Formula  Symmetry  Method  Result
rock-salt ZrB  Fm-3m  LDA  D(E) averaged from about 0.2 eV below to about 0.2 eV above E$_F$ 0.571 states/eV per atom; average band velocity magnitude at E$_F$ 6.501 10⁵ m/s; ħω_p (directional average) 6.852 eV; mean ρ$_0$ × λ over crystal directions 7.108 10⁻¹⁶ Ω m²
Au$_2$AgSn  P$\bar{6}$m2, hexagonal  PET-OMat-S (machine-learned potential)  cell volume per atom 22.5 Å³/atom